First-principles data

Calculations on Si: the Si(001) surface with 1 Ge and 3 H added, structure 3a063d with PBEsol yield a ΔE vs. initial structure of 0.50 eV.